At the r²SCAN+D4 level, SbTe4SI3 [P2_1/m, #11] shows a formation energy per atom of -0.16 eV atom⁻¹. At the PBEsol+DMFT at 600 K with a fixed double counting, paramagnetic level, V4Sb2H [I4/mmm, #139] (double counting: fixed, kelvin: 600) shows a paramagnetic DMFT band gap of 0.0 eV, a mass enhancement m*/m from DFT+DMFT of 1.5, a DMFT Sommerfeld coefficient Cel/T per formula unit of 15.5 mJ/(mol K²), a largest dynamically screened local magnetic moment along a single axis in the paramagnetic phase (DMFT) of 0.5 Bohr magnetons and a largest DMFT instantaneous on-site magnetic moment (z component) of 2.00 Bohr magnetons.